Calculated properties

According to PET-MAD-S 1.6 (machine-learned potential), Ga2In3As3Sb2 [Imm2] has a formation energy of -0.30 eV/atom.

According to PET-OMat-S (machine-learned potential), In₂GaAsBi₂ [Cm, no. 8] has a formation energy of 0.05 eV/atom.

According to optB86b-vdW, SrRu2GeAs [I4mm] has a formation energy of -0.57 eV/atom.

At the SCAN+rVV10 level, PdPt₃Al₈ [Pm3̄m, no. 221] shows a formation energy of -1.07 eV/atom.

At the HSE06 level, Ga₇NP₃As₃ [R3m, no. 160] (remark: doubtful: it includes the strain energy of another functional's geometry) shows a formation energy of -0.35 eV/atom.

According to HSE06, Ti₅Pd [P4/mmm, no. 123] (remark: doubtful: it includes the strain energy of another functional's geometry) has a formation energy of -0.20 eV/atom.

At the HSE06 level, LaTi₂PdIr [I4mm, no. 107] shows a formation energy of -0.73 eV/atom.

At the PBEsol level, LaYTl2TeS3 [Pm] shows a formation energy of -1.37 eV/atom.

According to PBEsol, Ta₅NbC₃ [P3m1, no. 156] has a formation energy of -0.65 eV/atom.

According to r2SCAN+D3(BJ), NaAg₂Cl₃ [I4/mmm, no. 139] has a formation energy of -1.14 eV/atom.

According to LDA, Rb₂NaRhBr₆ [P3̄m1, no. 164] has a formation energy of -1.47 eV/atom.

At the SevenNet-l3i5 (machine-learned potential) level, Mg₂CdHgZnSe₅ [Cm, no. 8] shows a formation energy of -0.79 eV/atom.

According to HSE06, Ti₂InN [R3̄m, no. 166] has a formation energy of -1.12 eV/atom.

According to MS-B86bl, WTiMoS6 [P3m1] (remark: doubtful: it includes the strain energy of another functional's geometry) has a formation energy of -0.83 eV/atom.

At the PBEsol level, MgCdZnTe₃ [R3m, no. 160] shows a formation energy of -0.52 eV/atom.

According to PET-OMat-S (machine-learned potential), PrRhSi [P4/nmm, no. 129] has a formation energy of -0.94 eV/atom.

At the r2SCAN level, KBeP [P6₃/mmc, no. 194] shows a formation energy of -0.56 eV/atom.

According to WC, BaCoF₆ [R3̄m, no. 166] (remark: doubtful: it includes the strain energy of another functional's geometry) has a formation energy of -2.52 eV/atom.

According to r2SCAN, FeCu2Al4 [I4/mmm] has a formation energy of -0.18 eV/atom.

According to MACE-MPA-0 (machine-learned potential), Y₃AsBi₂ [P3̄m1, no. 164] has a formation energy of -1.10 eV/atom.

According to r2SCAN, Pt5AlSn [P4/mmm] has a formation energy of -0.58 eV/atom.

According to mBEEF, CaNiAlSi₂ [I4̄m2, no. 119] has a formation energy of -0.49 eV/atom.

At the HSE06 level, Ba₂Tl₂O₅ [Ima2, no. 46] shows a formation energy of -1.57 eV/atom.

According to r2SCAN+SOC, Ti3Ta3Al2C4 [P-3m1] has a formation energy of -0.81 eV/atom.

According to rev-vdW-DF2, double perovskite Ba2ScNbO6 [Fm-3m] (remark: doubtful: it includes the strain energy of another functional's geometry) has a formation energy of -3.40 eV/atom.

At the r2SCAN level, Ga₃B₂NAs₄ [R3m, no. 160] shows a formation energy of -0.07 eV/atom.

At the HSE06 level, ScMg₂Sb [P4/mmm, no. 123] (remark: doubtful: it includes the strain energy of another functional's geometry) shows a formation energy of -0.42 eV/atom.

At the HSE06 level, TiIrPt [P6₃/mmc, no. 194] (remark: doubtful: it includes the strain energy of another functional's geometry) shows a formation energy of -0.91 eV/atom.

According to rev-vdW-DF2, Na₂CdSiSe₄ [I4̄, no. 82] has a formation energy of -0.74 eV/atom.

According to HSE06, Ir2B [P63/mmc] has a formation energy of -0.22 eV/atom.

At the PBEsol level, CaCu₂P₂ [P3̄m1, no. 164] shows a formation energy of -0.52 eV/atom.

According to HSE06, TaMo₄ [I4/mmm, no. 139] (remark: doubtful: it includes the strain energy of another functional's geometry) has a formation energy of -0.13 eV/atom.